{"compound": "Sr5Mg", "space_group": "P4/mmm", "system": "on the lattice of Ca5Mg", "method": "PBEsol", "average DOS within approximately ±0.2 eV of the Fermi level [states/eV per atom]": 1.169, "intraband plasma frequency ωp (isotropic average) [eV]": 2.072, "ab-plane unscreened plasma frequency [eV]": 2.341, "c-axis Drude plasma frequency [eV]": 1.386, "directionally averaged resistivity–mean free path product [10⁻¹⁶ Ω m²]": 34.12, "resistivity–mean free path product in the basal plane [10⁻¹⁶ Ω m²]": 28.52}
{"compound": "HfZr3C2N2", "space_group": "Cmmm", "method": "optB88-vdW", "average DOS within approximately ±0.2 eV of the Fermi level [states/eV per atom]": 0.260}
{"compound": "TiVMo2O6", "space_group": "R3", "system": "+3.6% biaxial strain in the (0001) plane", "method": "GAM", "average DOS within approximately ±0.2 eV of the Fermi level [states/eV per atom]": 0.529, "spin polarisation in the vicinity of the Fermi level [%]": 74.33, "maximum site-projected spin moment [Bohr magnetons]": 1.683}
{"compound": "Cu5Ga", "space_group": "Cmmm", "method": "LDA", "average DOS within approximately ±0.2 eV of the Fermi level [states/eV per atom]": 0.320}
{"compound": "LaMn2AlGaC", "space_group": "P4mm", "method": "PBEsol", "average DOS within approximately ±0.2 eV of the Fermi level [states/eV per atom]": 0.516, "spin polarisation in the vicinity of the Fermi level [%]": -23.39, "Hill-averaged shear modulus GH [GPa]": 103.5, "E_VRH [GPa]": 250.1, "elastic tensor component C11 [GPa]": 318.6, "elastic tensor component C12 [GPa]": 94.51}
{"compound": "Sr2Zn2GeSn", "space_group": "P-6m2", "system": "in the unit cell of Ba2Zn2GeSn", "method": "v2-sregTM", "remark": "doubtful", "average DOS within approximately ±0.2 eV of the Fermi level [states/eV per atom]": 0.301}
{"compound": "In3NAs2", "space_group": "P3m1", "system": "+3% uniaxial deformation along [0001]", "method": "optB88-vdW", "average DOS within approximately ±0.2 eV of the Fermi level [states/eV per atom]": 0.154}
{"compound": "W2AuPd3", "space_group": "Pmm2", "method": "MGGAC", "average DOS within approximately ±0.2 eV of the Fermi level [states/eV per atom]": 0.523}
{"compound": "TiNbRu2", "space_group": "Cmcm", "method": "OFR2", "remark": "doubtful: the average over energy may be far from the value at the Fermi level itself, and can even change the other way", "average DOS within approximately ±0.2 eV of the Fermi level [states/eV per atom]": 1.093}
{"compound": "NiPtGe", "space_group": "F-43m", "method": "vdW-DF-cx", "average DOS within approximately ±0.2 eV of the Fermi level [states/eV per atom]": 0.580, "average electron speed at the Fermi level [10⁵ m/s]": 5.068}
{"compound": "Zr2Ni2Sn", "space_group": "Cmmm", "system": "biaxial ε∥ = +1.5%, (010) plane", "method": "PBEsol", "average DOS within approximately ±0.2 eV of the Fermi level [states/eV per atom]": 0.667, "strain energy Es [meV per atom]": 5.531, "average in-plane stress (tensile positive) [GPa]": 3.319}
{"compound": "YPt3P", "space_group": "P4mm", "system": "biaxial ε∥ = -2%, (001) plane", "method": "LDA (VWN)", "average DOS within approximately ±0.2 eV of the Fermi level [states/eV per atom]": 0.394}